Calculated properties

| crystal | case | theory | remark | result |
|---|---|---|---|---|
| hydroxylated wurtzite-structure ZnO(10-10) slab with 3.0 on-top OH, 3.0 bridging OH and 3.0 H2O per nm² | reaction O-H* + MgCp2 → O-Mg(C5H5)* + CpH (first ligand exchange), surface cell area 1.34 nm² | HSE06-D3(BJ)//r2SCAN+rVV10 | not checked against measurements; other bonds change too | adsorption energy of the reactant before it reacts (negative values mean binding) -1.43 eV; reaction energy after desorption of the gaseous product, relative to the separated reactants -1.09 eV; product-complex energy relative to the separated reactants (products adsorbed, not yet desorbed) -1.74 eV; energy of desorption of the gaseous product 0.64 eV |
| amorphous Si3N4 with 4.3 NH2 and 4.3 NH per nm² | etch step (*N)2SiF2 + HCl(g) → (*N)SiClF2 + *NH (HCl breaking the Si-N back bond; once the site has reacted with 1 HF), at the Si that starts bonded to F at 1.59, F at 1.60, N at 1.71 and N at 1.73 Å, whose 1.71 Å bond breaks, 1.16 nm² cell | r2SCAN+rVV10 | not checked against measurements; a proton is already shared or passed in the adsorbed state; one patch of a glass that a learned potential made; one site of one small amorphous model; the surface is metastable, as it has a lower form | ΔE_ads prior to reaction (< 0 when bound) -0.99 eV |
| (2×1) Ge(100) with one iodine atom chemisorbed on each atom of the surface dimers | etch step (*Ge)2(*GeI)GeI + H2O(g) → (*Ge)2(*GeI)Ge(OH) + HI(g) (H2O replacing I), 1.28 nm² supercell | r2SCAN+rVV10 | not checked against measurements | ΔE_ads prior to reaction (< 0 when bound) -0.32 eV; relative energy of the separated products (separated reactants = 0) 0.67 eV; adsorbed product complex energy with respect to the isolated reactants 0.32 eV; desorption energy E_des of the volatile product 0.35 eV |
| Si(100)-(2×1), with one Br on each dimer atom | etch step (*Si)2(*SiBr)SiBr + H(g) → (*Si)(*SiBr)SiHBr + *Si• (H• breaking the Si-Si back bond), 1.18 nm² cell | HSE06-D3(BJ)//r2SCAN+rVV10 with a ωB97M-V cluster correction | not checked against measurements | ΔE_ads before reaction (negative if bound) 0.00 eV; reaction energy from the separated reactants to the product -0.78 eV |
| amorphous HfF4 | ligand transfer F* + Zn(CH3)2 → CH3* + ZnF(CH3), which hands CH3 to a top Hf atom (originally bonded to 6 F), 1.39 nm² cell | RPBE//r2SCAN+rVV10 | not checked against measurements; one site of one small amorphous model | ΔE_ads before reaction (negative if bound) 0.52 eV; ΔE_r from isolated reactants to desorbed products 1.08 eV; final-state energy before desorption, relative to the separated reactants 0.50 eV; ΔE_des of the gaseous product 0.58 eV |
| otherwise adsorbate-free AlN(10-10) surface | reaction Ga(CH3)3(g) + NH2* → NH(Ga(CH3)2)* + CH4(g) (exchange with a surface group; the two bonds swap partners) at a surface Al atom, adjacent N-H group, surface supercell of 1.23 nm² | HSE06-D3(BJ)//r2SCAN+rVV10 | not checked against measurements; the reference surface relaxed to a lower form; the surface rearranged as it relaxed | adsorption energy of the reactant before it reacts (negative values mean binding) -1.99 eV |
| a-SiO2 (1.4 free OH nm⁻²) | etch step (*O)3Si(OH) + HF(g) → (*O)3SiF + H2O(g) (HF replacing OH), at the Si atom initially coordinated to four O atoms at 1.62, 1.64, 1.64 and 1.66 Å, breaking the 1.62 Å bond, 1.45 nm² supercell | rev-vdW-DF2//r2SCAN+rVV10 | not checked against measurements; one patch of a glass that a learned potential made; one site of one small amorphous model; the surface is metastable, as it has a lower form | ΔE_ads prior to reaction (< 0 when bound) -0.59 eV |
| (001) surface of SnF4 | ligand transfer F* + AlCl2(CH3) → Cl* + AlFCl(CH3), which hands Cl to a top Sn atom (originally bonded to 6 F), surface unit cell of 1.65 nm² | rev-vdW-DF2//r2SCAN+rVV10 | not checked against measurements | ΔE_ads before reaction (negative if bound) -1.41 eV; ΔE_r from isolated reactants to desorbed products -0.59 eV; final-state energy before desorption, relative to the separated reactants -1.48 eV; ΔE_des of the gaseous product 0.89 eV |